Calculated properties

Crystal	Space group	Case	Theory	Remark	Result
the gas-phase dissociative ionization e⁻ + CoHCl2 → CoCl2⁺ + H + 2 e⁻	-	-	ωB97M-V//ωB97X-D3(BJ)	not checked against measurements	thermochemical threshold energy at 0 K 11.91 eV
alpha-quartz silicon(IV) oxide	-	$\mathrm{Ir_{i}}$, spin-polarized, total moment 1 μB at charge state +2 and 2 μB at charge state +1, not the lowest-energy structure but a metastable one at charge state +1	HSE06	a lower electronic state was found; such energies were too low in their lab check	vertical emission energy if radiative (electron capture at charge +2) 3.22 eV; vertical photoionization energy (electron release from charge +1) 6.75 eV; vertical emission energy if radiative (hole capture at charge +1) 1.07 eV; vertical photoionization energy (hole release from charge +2) 4.60 eV
solid Hf(C8H13O3)4 (C8H13O3 has SMILES CC([O-])=CC(=O)OC(C)(C)C)	-	hypothetical molecular crystal isostructural with its zirconium counterpart, space group I41/a, 2 formula units per primitive cell	rev-vdW-DF2	this method missed its lab check on differences between like compounds; melting and decomposition are ignored; this method overstates metal-organics' vapor pressures, on average over tenfold; a very soft mode may overstate the entropy and pressure; this functional's sublimation energies depend on the pseudopotentials	log10 of the vapor pressure in Pa (25 °C) -12.0; log10 of the vapor pressure in Pa (200 °C) 0.4; log10 of the vapor pressure in Pa (250 °C) 2.4; log10 of the vapor pressure in Pa (300 °C) 4.1; sublimation temperature at a vapor pressure of 1 Torr 515 K
a-Al$_2$O$_3$ (7.2 OH/nm²)	-	reaction [C4H9O3P]H* + HfCl4 → [C4H9O3P]HfCl3* + HCl at a full inhibitor layer of butylphosphonic acid (bound by BuPO3H2 + OH* → PC4H10O3* + H2O; 5.4 per nm²), less one molecule per cell,, A = 1.11 nm² per cell	ωB97M-V//r2SCAN+rVV10	not checked against measurements; one patch of a glass that a learned potential made; the reference layer relaxed to a lower form; the slab has a lower form	transition-state energy (relative to the separated reactants) -0.18 eV; activation barrier (from the adsorbed state) 0.79 eV
low-density amorphous InGaZnO$_4$ (mass density 5.53 g/cm³) containing an H_i defect	-	168-atom supercell, sample 5	HSE06	a learned potential made the glass; not checked against measurements; the RPA puts such levels lower in energy	transition level below conduction band (+1/-1, between each charge's most stable site, counting only the hydride at -1) -0.67 eV; transition level below conduction band (+1/-1, between each charge's most stable site) -0.40 eV
Mg-substituted m-phase HfO$_2$ (P21/c) with a Mg cation fraction of 3.12% and a compensating O-vacancy fraction of 1.56%	-	coherent with the (111) plane of the polar phase at +1% biaxial strain, in its own most stable orientation, one SQS supercell (Hf$_{31}$MgO$_{63}$)	PBEsol	not checked against measurements	mean static permittivity (at fixed strain) 18.9; static permittivity normal to the film (at fixed strain, with its long axis at about 55° to the film's normal, its twofold axis at about 55° to the film's normal and the normal within its obtuse angle) 20.5; mean optical permittivity 5.06; lowest principal static permittivity (at fixed strain) 16.2; middle principal static permittivity (at fixed strain) 19.6; highest principal static permittivity (at fixed strain) 20.9
amorphous indium gallium zinc oxide (In:Ga:Zn = 3:1:1 in atomic ratio) with interstitial oxygen	-	settles as a peroxide anion when the defect charge is 0, O coordination 1.97 Å (Zn) and 2.04 Å (Ga), partner O coordination 2.09 and 2.19 Å (both In)	HISS	a learned potential made the glass; not checked against measurements, and a related check on crystals missed; a single hole may be bound too weakly; one site in one model	effective correlation energy U -1.61 eV
the reaction CH2CHCHCH2O* → CH2CHCHCHO* + H* on Ru(0001)	-	-	harmonic transition-state theory on rev-vdW-DF2	this method missed its lab check on barriers	log10 of the forward rate constant in s⁻¹ (200 °C) 9.7; log10 of the forward rate constant in s⁻¹ (300 °C) 10.3; log10 of the forward rate constant in s⁻¹ (400 °C) 10.8; log10 of the backward rate constant in s⁻¹ (300 °C, per site at unit coverages) 4.6
elemental silicon-I	-	($\mathrm{Ge_{Si}}$ + $\mathrm{C_{i}}$) complex, charge 0, atom: C with 3 Si at 1.73 to 1.81 Å, part of the defect	PBEsol ΔSCF on r2SCAN geometries	such values missed their lab check; one k-point can split like atoms by about 0.3 eV	core-level C 1s binding-energy shift (relative to C on Si's site at charge 0) -2.29 eV
indium aluminum arsenide (In$_3$AlAs$_4$)	P$\bar{4}$3m	$\mathrm{La_{Al}}$, ordered alloy	DD-RSH-CAM	-	distance from the La atom to its nearest neighbour, As (charge 0) 2.86 Å; displacement of the La atom from the lattice site (charge 0) 0.08 Å
V_O near the Al$_2$O$_3$/GaN(0001) interface	-	depth 1.1 Å in the amorphous Al$_2$O$_3$ from interface 1 (Ga-polar (0001) GaN/a-Al$_2$O$_3$), site with 2 Al and 1 Ga neighbours	HSE06	one site in one model; includes a wider rearrangement of the stack; a lower structure may be missing; this method missed its lab check	transition level above valence band of GaN (+2/0) 2.45 eV; transition level below conduction band of GaN (+2/0) 0.76 eV; transition level above valence band of amorphous Al2O3 (+2/0) 2.99 eV; transition level below conduction band of amorphous Al2O3 (+2/0) 2.45 eV
zinc-blende GaAs	F-43m	N on As's site next to a vacancy of As, charge -1, C1 symmetry, local vibrational mode: the 2nd highest of 3	r2SCAN	-	share of the mode's kinetic energy (on the defect's N) 0.94; share of the mode's kinetic energy (on a Ga 2.07 Å from the defect's N) 0.02; angle of the motion from a ⟨110⟩ direction (for the defect's N) 15 degrees
Ga in place of one Ta atom 4.6 Å below the Ta(110) surface	-	-	rev-vdW-DF2	this method missed its lab check on pure metals	substitution energy (Ga taken from gaseous GaH3 minus 3/2 H2, Ta returned to solid Ta) -1.74 eV
the gas-phase reaction SiF3CH3 → SiF2CH2 + HF	-	-	rev-vdW-DF2//PBE0-D3(BJ)	not checked against measurements	reaction enthalpy at 298 K 411.1 kJ/mol
ditantalum carbide	P$\bar{3}$m1	Al diffusion by exchange with a vacancy, replacing tantalum, with a tantalum-site vacancy as its partner	PBEsol on r2SCAN geometries	not checked against measurements	solute-vacancy binding energy (positive if they attract) 0.62 eV
bare AlN(10-10)	-	Cl atom (in BCl2; bonded to B) of reacted BCl3 (split into BCl2 (on Al and N) and Cl (on Al)), coverage 1.08 per nm²	PBEsol ΔSCF on r2SCAN+rVV10 geometries	not checked against measurements; other products may be lower	core-level Cl 2p3/2 binding-energy shift (relative to Cl bonded to B in gaseous BCl3) -0.70 eV